Formula & System & Functional & Remark & Result \\
\hline
gaseous SnH2(NH3) & name: amminedihydridotin & binary-encounter-Bethe (BEB) theory on G0W0 levels//ωB97X-D3(BJ) & this method missed its lab check & peak electron-impact total ionization cross section (TICS) 9.52 Å² \\
gaseous NbF5(OH2) & name: aquapentafluoroniobium & binary-encounter-Bethe (BEB) theory on G0W0 levels//ωB97X-D3(BJ) & not checked against measurements & peak electron-impact total ionization cross section (TICS) 12.2 Å²; peak position of the electron-impact ionization cross section 112 eV \\
gaseous InMe2(iBu) & name: isobutyldimethylindium & binary-encounter-Bethe (BEB) theory on G0W0 levels//ωB97X-D3(BJ) & this method missed its lab check & peak electron-impact total ionization cross section (TICS) 23.5 Å² \\
gaseous IrH2Cl & name: chlorodihydridoiridium & binary-encounter-Bethe (BEB) theory on G0W0 levels//ωB97X-D3(BJ) & not checked against measurements & peak electron-impact total ionization cross section (TICS) 11.6 Å²; peak position of the electron-impact ionization cross section 68 eV \\
gaseous IF7 & name: iodine heptafluoride & binary-encounter-Bethe (BEB) theory on Hartree-Fock orbitals with an ωB97M-V threshold & this method missed its lab check & peak electron-impact total ionization cross section (TICS) 9.35 Å² \\
gaseous In(iPr-fmd)2 & name: bis(N,N'-diisopropylformamidinato)indium & binary-encounter-Bethe (BEB) theory on G0W0 levels//ωB97X-D3(BJ) & this method missed its lab check & peak electron-impact total ionization cross section (TICS) 55.0 Å² \\
gaseous Si(nPr)F2 & name: difluoro(propyl)silicon & binary-encounter-Bethe (BEB) theory on Hartree-Fock orbitals with an ωB97M-V threshold & this method missed its lab check & peak electron-impact total ionization cross section (TICS) 12.0 Å² \\
gaseous AlMe(dmae) & name: (2-dimethylaminoethoxo)(methyl)aluminium & binary-encounter-Bethe (BEB) theory on G0W0 levels//ωB97X-D3(BJ) & this method missed its lab check & peak electron-impact total ionization cross section (TICS) 22.1 Å² \\
gaseous SiHBr2I & name: dibromoiodosilane & binary-encounter-Bethe (BEB) theory on Hartree-Fock orbitals with an ωB97M-V threshold & this method missed its lab check & peak electron-impact total ionization cross section (TICS) 15.8 Å² \\
gaseous BrCN & name: cyanogen bromide & binary-encounter-Bethe (BEB) theory on G0W0 levels//ωB97X-D3(BJ) & this method missed its lab check & peak electron-impact total ionization cross section (TICS) 6.84 Å² \\
gaseous Mg(OH)(dmap) & name: (1-dimethylamino-2-propoxo)(hydroxo)magnesium & binary-encounter-Bethe (BEB) theory on G0W0 levels//ωB97X-D3(BJ) & this method missed its lab check & peak electron-impact total ionization cross section (TICS) 23.0 Å² \\
gaseous SnEtCl & name: chloro(ethyl)tin & binary-encounter-Bethe (BEB) theory on Hartree-Fock orbitals with an ωB97M-V threshold & this method missed its lab check & peak electron-impact total ionization cross section (TICS) 13.1 Å² \\
gaseous Te(OiPr)2 & name: diisopropoxotellurium & binary-encounter-Bethe (BEB) theory on Hartree-Fock orbitals with an ωB97M-V threshold & this method missed its lab check & peak electron-impact total ionization cross section (TICS) 23.0 Å² \\
gaseous B(OH)2 & name: dihydroxoboron & binary-encounter-Bethe (BEB) theory on G0W0 levels//ωB97X-D3(BJ) & this method missed its lab check & peak electron-impact total ionization cross section (TICS) 5.75 Å² \\
gaseous Ru(acac)3 & name: tris(acetylacetonato)ruthenium & binary-encounter-Bethe (BEB) theory on G0W0 levels//ωB97X-D3(BJ) & not checked against measurements & peak electron-impact total ionization cross section (TICS) 56.6 Å²; peak position of the electron-impact ionization cross section 78 eV \\
gaseous MgBr & name: magnesium monobromide & binary-encounter-Bethe (BEB) theory on Hartree-Fock orbitals with an ωB97M-V threshold & this method missed its lab check & peak electron-impact total ionization cross section (TICS) 7.92 Å² \\